r2SCAN+U predicts that Mn3OF5 (space group P-1, #2) has an opposite-spin valence band edge below the VBM of 0.26 eV and a CBM offset between the two spin channels of 2.44 eV.

r2SCAN+rVV10 shifted to the HSE06 gap predicts that defect chalcopyrite zinc indium telluride has a calculated absorption threshold measured from the band-gap energy of 0.06 eV, a threshold energy for direct absorption of 10 per micrometer of 2.51 eV, an α_dir(589 nm) of 3.5 per μm and a η_max of an ideal 0.5 μm thick solar cell (direct transitions only) of 26.0 %.

r²SCAN gives ScTiSnN (space group P63mc, #186) an interband imaginary permittivity ε″ at 3 eV of 12 and an interband imaginary permittivity ε″ at 5 eV of 9.5.

r²SCAN gives Ca5Ga6O14 (space group Cmc21, #36) a conduction-band effective mass of 0.40 mₑ.